Relaxed structures from a DFT study of C2H4 adsorbed on Ge(100)-(2×1), with one Cl on each dimer atom

They can include metastable forms and reference structures, such as a clean host or a free molecule. Learned potentials proposed many of the starting structures, and made any amorphous part.

A slab (C2Cl8Ge56H20), relaxed in r2SCAN+rVV10 with the first 32 atoms held:
86
Lattice="11.3135 0 0 0 11.3135 0 0 0 32" pbc="T T F"
H 3.676 0.848 5.005
H 9.331 0.846 5
H 4.809 1.98 5.005
H 10.467 1.982 5
H 0.846 3.675 5
H 6.505 3.676 5.005
H 1.982 4.811 5
H 7.637 4.809 5.005
H 3.675 6.503 5
H 9.333 6.505 5.005
H 4.811 7.639 5
H 10.465 7.637 5.005
H 0.848 9.333 5.005
H 6.503 9.331 5
H 1.98 10.465 5.005
H 7.639 10.467 5
Ge 2.828 0 5.937
Ge 8.485 0 5.937
Ge 0 2.828 5.937
Ge 5.657 2.828 5.937
Ge 2.828 5.657 5.937
Ge 8.485 5.657 5.937
Ge 0 8.485 5.937
Ge 5.657 8.485 5.937
Ge 1.414 1.414 7.351
Ge 7.071 1.414 7.351
Ge 4.243 4.243 7.351
Ge 9.899 4.243 7.351
Ge 1.414 7.071 7.351
Ge 7.071 7.071 7.351
Ge 4.243 9.899 7.351
Ge 9.899 9.899 7.351
Ge 11.294 0.019 8.757
Ge 2.809 2.848 8.757
Ge 8.505 2.809 8.757
Ge 0.02 5.638 8.757
Ge 5.638 5.676 8.758
Ge 2.848 8.466 8.757
Ge 8.466 8.504 8.758
Ge 5.676 11.294 8.757
Ge 4.243 1.414 10.093
Ge 7.071 4.242 10.093
Ge 9.9 7.071 10.093
Ge 1.415 9.899 10.093
Ge 9.9 1.415 10.242
Ge 1.414 4.243 10.242
Ge 4.242 7.071 10.242
Ge 7.071 9.9 10.242
Ge 2.828 0 11.468
Ge 5.657 2.829 11.467
Ge 8.487 5.656 11.466
Ge 0 8.485 11.467
Ge 8.485 0 11.696
Ge 0.001 2.829 11.697
Ge 2.828 5.657 11.696
Ge 5.657 8.485 11.696
Ge 1.478 1.352 13.01
Ge 7.009 1.478 13.008
Ge 4.306 4.181 13.009
Ge 9.837 4.305 13.009
Ge 7.135 7.007 13.005
Ge 1.352 7.134 13.009
Ge 9.963 9.837 13.008
Ge 4.18 9.962 13.009
Ge 5.135 0.523 14.261
Ge 3.351 2.307 14.263
Ge 7.962 3.352 14.262
Ge 6.179 5.136 14.262
Ge 10.791 6.18 14.262
Ge 9.007 7.963 14.259
Ge 2.306 9.008 14.262
Ge 0.522 10.791 14.262
Cl 5.659 0.002 16.281
Cl 2.833 2.828 16.284
Cl 8.481 2.833 16.283
Cl 5.662 5.666 16.282
Cl 11.308 5.662 16.284
Cl 2.829 8.486 16.283
Cl 8.476 8.482 16.277
Cl 0.001 11.309 16.283
H 5.659 8.489 17.554
C 5.689 8.491 18.637
H 7.16 6.993 18.799
H 5.025 9.184 19.141
C 6.498 7.684 19.309
H 6.531 7.682 20.392

A slab (C2Cl8Ge56H20), relaxed in r2SCAN+rVV10 with the first 32 atoms held:
86
Lattice="11.3135 0 0 0 11.3135 0 0 0 32" pbc="T T F"
H 3.676 0.848 5.005
H 9.331 0.846 5
H 4.809 1.98 5.005
H 10.467 1.982 5
H 0.846 3.675 5
H 6.505 3.676 5.005
H 1.982 4.811 5
H 7.637 4.809 5.005
H 3.675 6.503 5
H 9.333 6.505 5.005
H 4.811 7.639 5
H 10.465 7.637 5.005
H 0.848 9.333 5.005
H 6.503 9.331 5
H 1.98 10.465 5.005
H 7.639 10.467 5
Ge 2.828 0 5.937
Ge 8.485 0 5.937
Ge 0 2.828 5.937
Ge 5.657 2.828 5.937
Ge 2.828 5.657 5.937
Ge 8.485 5.657 5.937
Ge 0 8.485 5.937
Ge 5.657 8.485 5.937
Ge 1.414 1.414 7.351
Ge 7.071 1.414 7.351
Ge 4.243 4.243 7.351
Ge 9.899 4.243 7.351
Ge 1.414 7.071 7.351
Ge 7.071 7.071 7.351
Ge 4.243 9.899 7.351
Ge 9.899 9.899 7.351
Ge 11.294 0.019 8.757
Ge 2.809 2.848 8.757
Ge 8.504 2.809 8.757
Ge 0.019 5.638 8.758
Ge 5.638 5.676 8.757
Ge 2.848 8.466 8.757
Ge 8.466 8.504 8.758
Ge 5.676 11.294 8.757
Ge 4.242 1.414 10.093
Ge 7.071 4.242 10.093
Ge 9.899 7.071 10.094
Ge 1.414 9.899 10.093
Ge 9.899 1.414 10.242
Ge 1.414 4.242 10.242
Ge 4.242 7.071 10.242
Ge 7.071 9.899 10.242
Ge 2.828 0 11.468
Ge 5.656 2.828 11.466
Ge 8.485 5.656 11.466
Ge 0 8.485 11.467
Ge 8.485 0 11.696
Ge 0 2.828 11.696
Ge 2.828 5.657 11.696
Ge 5.656 8.485 11.696
Ge 1.477 1.351 13.009
Ge 7.007 1.477 13.008
Ge 4.305 4.179 13.008
Ge 9.836 4.305 13.008
Ge 7.134 7.008 13.008
Ge 1.352 7.134 13.009
Ge 9.962 9.837 13.008
Ge 4.179 9.962 13.009
Ge 5.135 0.522 14.263
Ge 3.351 2.306 14.262
Ge 7.963 3.35 14.261
Ge 6.179 5.134 14.261
Ge 10.79 6.18 14.259
Ge 9.008 7.963 14.259
Ge 2.306 9.007 14.262
Ge 0.522 10.791 14.262
Cl 5.658 0 16.282
Cl 2.827 2.83 16.281
Cl 8.483 2.83 16.282
Cl 5.659 5.655 16.282
Cl 11.291 5.668 16.287
Cl 2.824 8.485 16.283
Cl 8.493 8.465 16.285
Cl -0.001 11.309 16.283
H 8.461 5.618 17.776
C 8.498 5.688 18.856
H 9.989 7.171 18.909
H 7.827 5.038 19.407
C 9.322 6.525 19.468
H 9.362 6.597 20.548

A slab (C2Cl8Ge56H20), relaxed in r2SCAN+rVV10 with the first 32 atoms held:
86
Lattice="11.3135 0 0 0 11.3135 0 0 0 32" pbc="T T F"
H 3.676 0.848 5.005
H 9.331 0.846 5
H 4.809 1.98 5.005
H 10.467 1.982 5
H 0.846 3.675 5
H 6.505 3.676 5.005
H 1.982 4.811 5
H 7.637 4.809 5.005
H 3.675 6.503 5
H 9.333 6.505 5.005
H 4.811 7.639 5
H 10.465 7.637 5.005
H 0.848 9.333 5.005
H 6.503 9.331 5
H 1.98 10.465 5.005
H 7.639 10.467 5
Ge 2.828 0 5.937
Ge 8.485 0 5.937
Ge 0 2.828 5.937
Ge 5.657 2.828 5.937
Ge 2.828 5.657 5.937
Ge 8.485 5.657 5.937
Ge 0 8.485 5.937
Ge 5.657 8.485 5.937
Ge 1.414 1.414 7.351
Ge 7.071 1.414 7.351
Ge 4.243 4.243 7.351
Ge 9.899 4.243 7.351
Ge 1.414 7.071 7.351
Ge 7.071 7.071 7.351
Ge 4.243 9.899 7.351
Ge 9.899 9.899 7.351
Ge 11.294 0.019 8.757
Ge 2.809 2.848 8.757
Ge 8.505 2.809 8.757
Ge 0.019 5.637 8.757
Ge 5.638 5.676 8.758
Ge 2.848 8.466 8.757
Ge 8.466 8.504 8.757
Ge 5.676 11.294 8.757
Ge 4.243 1.414 10.093
Ge 7.071 4.242 10.093
Ge 9.9 7.071 10.093
Ge 1.415 9.9 10.093
Ge 9.9 1.415 10.242
Ge 1.415 4.242 10.242
Ge 4.242 7.071 10.242
Ge 7.071 9.9 10.242
Ge 2.829 0 11.467
Ge 5.657 2.828 11.467
Ge 8.486 5.657 11.466
Ge 0.001 8.485 11.466
Ge 8.486 0.001 11.696
Ge 0.001 2.828 11.696
Ge 2.829 5.657 11.696
Ge 5.657 8.486 11.695
Ge 1.478 1.351 13.009
Ge 7.009 1.477 13.009
Ge 4.306 4.18 13.009
Ge 9.837 4.306 13.008
Ge 7.134 7.009 13.006
Ge 1.352 7.134 13.008
Ge 9.964 9.837 13.007
Ge 4.18 9.962 13.008
Ge 5.135 0.522 14.262
Ge 3.352 2.306 14.262
Ge 7.963 3.353 14.26
Ge 6.179 5.136 14.26
Ge 10.79 6.181 14.259
Ge 9.007 7.965 14.258
Ge 2.307 9.007 14.262
Ge 0.523 10.791 14.262
Cl 5.658 0 16.281
Cl 2.833 2.829 16.282
Cl 8.48 2.838 16.284
Cl 5.676 5.652 16.286
Cl 11.307 5.664 16.283
Cl 2.83 8.485 16.281
Cl 8.493 8.475 16.282
Cl 0 11.311 16.282
H 8.476 5.667 17.835
H 6.874 7.288 18.758
C 8.376 5.821 18.903
C 7.513 6.694 19.401
H 9.017 5.224 19.542
H 7.41 6.849 20.469

A slab (C2Cl8Ge56H20), relaxed in r2SCAN+rVV10 with the first 32 atoms held:
86
Lattice="11.3135 0 0 0 11.3135 0 0 0 32" pbc="T T F"
H 3.676 0.848 5.005
H 9.331 0.846 5
H 4.809 1.98 5.005
H 10.467 1.982 5
H 0.846 3.675 5
H 6.505 3.676 5.005
H 1.982 4.811 5
H 7.637 4.809 5.005
H 3.675 6.503 5
H 9.333 6.505 5.005
H 4.811 7.639 5
H 10.465 7.637 5.005
H 0.848 9.333 5.005
H 6.503 9.331 5
H 1.98 10.465 5.005
H 7.639 10.467 5
Ge 2.828 0 5.937
Ge 8.485 0 5.937
Ge 0 2.828 5.937
Ge 5.657 2.828 5.937
Ge 2.828 5.657 5.937
Ge 8.485 5.657 5.937
Ge 0 8.485 5.937
Ge 5.657 8.485 5.937
Ge 1.414 1.414 7.351
Ge 7.071 1.414 7.351
Ge 4.243 4.243 7.351
Ge 9.899 4.243 7.351
Ge 1.414 7.071 7.351
Ge 7.071 7.071 7.351
Ge 4.243 9.899 7.351
Ge 9.899 9.899 7.351
Ge 11.294 0.019 8.757
Ge 2.809 2.848 8.757
Ge 8.504 2.809 8.757
Ge 0.019 5.638 8.758
Ge 5.638 5.676 8.757
Ge 2.848 8.466 8.757
Ge 8.466 8.504 8.758
Ge 5.676 11.294 8.757
Ge 4.242 1.414 10.093
Ge 7.071 4.243 10.093
Ge 9.899 7.071 10.094
Ge 1.414 9.899 10.093
Ge 9.899 1.414 10.242
Ge 1.414 4.243 10.242
Ge 4.243 7.071 10.242
Ge 7.071 9.899 10.242
Ge 2.828 0 11.466
Ge 5.657 2.829 11.466
Ge 8.485 5.657 11.468
Ge 0 8.485 11.468
Ge 8.486 0 11.696
Ge 0 2.829 11.696
Ge 2.828 5.657 11.696
Ge 5.657 8.485 11.696
Ge 1.477 1.352 13.007
Ge 7.009 1.478 13.007
Ge 4.306 4.181 13.008
Ge 9.837 4.306 13.01
Ge 7.134 7.008 13.009
Ge 1.351 7.134 13.009
Ge 9.962 9.836 13.009
Ge 4.18 9.962 13.007
Ge 5.135 0.523 14.258
Ge 3.352 2.306 14.258
Ge 7.963 3.35 14.262
Ge 6.179 5.134 14.262
Ge 10.792 6.179 14.263
Ge 9.008 7.963 14.263
Ge 2.307 9.008 14.261
Ge 0.523 10.792 14.261
Cl 5.638 0.01 16.284
Cl 2.84 2.807 16.285
Cl 8.479 2.827 16.283
Cl 0.001 5.656 16.282
Cl 5.656 5.651 16.283
Cl 2.828 8.495 16.284
Cl 8.485 8.486 16.282
Cl 0.011 11.312 16.285
H 2.818 11.308 17.841
H 4.415 1.57 18.845
C 2.925 0.085 18.915
C 3.785 0.934 19.457
H 2.292 10.761 19.522
H 3.894 1.028 20.531

A slab (C2Cl8Ge56H20), relaxed in r2SCAN+rVV10 with the first 32 atoms held:
86
Lattice="11.3135 0 0 0 11.3135 0 0 0 32" pbc="T T F"
H 3.676 0.848 5.005
H 9.331 0.846 5
H 4.809 1.98 5.005
H 10.467 1.982 5
H 0.846 3.675 5
H 6.505 3.676 5.005
H 1.982 4.811 5
H 7.637 4.809 5.005
H 3.675 6.503 5
H 9.333 6.505 5.005
H 4.811 7.639 5
H 10.465 7.637 5.005
H 0.848 9.333 5.005
H 6.503 9.331 5
H 1.98 10.465 5.005
H 7.639 10.467 5
Ge 2.828 0 5.937
Ge 8.485 0 5.937
Ge 0 2.828 5.937
Ge 5.657 2.828 5.937
Ge 2.828 5.657 5.937
Ge 8.485 5.657 5.937
Ge 0 8.485 5.937
Ge 5.657 8.485 5.937
Ge 1.414 1.414 7.351
Ge 7.071 1.414 7.351
Ge 4.243 4.243 7.351
Ge 9.899 4.243 7.351
Ge 1.414 7.071 7.351
Ge 7.071 7.071 7.351
Ge 4.243 9.899 7.351
Ge 9.899 9.899 7.351
Ge 0.031 5.627 8.749
Ge 8.454 8.515 8.749
Ge 11.299 0.012 8.754
Ge 2.816 2.842 8.764
Ge 8.499 2.816 8.754
Ge 5.635 5.674 8.76
Ge 2.85 8.468 8.76
Ge 5.669 11.3 8.764
Ge 9.899 7.071 10.048
Ge 4.243 1.414 10.121
Ge 7.058 4.235 10.104
Ge 1.428 9.907 10.104
Ge 9.899 1.414 10.216
Ge 1.424 4.239 10.247
Ge 4.242 7.071 10.246
Ge 7.061 9.902 10.247
Ge 8.498 5.671 11.426
Ge 11.301 8.471 11.426
Ge 5.652 2.83 11.512
Ge 2.833 11.312 11.511
Ge 8.483 0.021 11.672
Ge 0.003 2.808 11.672
Ge 2.826 5.667 11.709
Ge 5.659 8.475 11.709
Ge 9.821 4.293 12.919
Ge 9.978 9.848 12.92
Ge 1.484 1.382 13.045
Ge 7.001 1.446 13.046
Ge 7.171 6.992 12.977
Ge 1.314 7.15 12.978
Ge 4.294 4.196 13.055
Ge 4.191 9.946 13.055
Ge 7.981 3.341 14.226
Ge 0.504 10.8 14.226
Ge 5.105 0.524 14.308
Ge 3.379 2.304 14.308
Ge 6.215 5.139 14.253
Ge 11.128 5.771 14.328
Ge 8.67 8.37 14.328
Ge 2.271 9.003 14.253
Cl 1.182 4.371 15.243
Cl 7.302 9.77 15.242
C 10.2 6.38 15.953
C 9.597 7.76 15.953
H 9.447 5.607 16.131
H 10.349 8.533 16.133
Cl 8.577 2.871 16.252
Cl 5.852 5.757 16.293
Cl 2.635 8.385 16.293
Cl 11.222 11.273 16.252
Cl 5.288 0.216 16.444
Cl 3.197 2.612 16.444
H 10.96 6.279 16.731
H 8.835 7.861 16.73
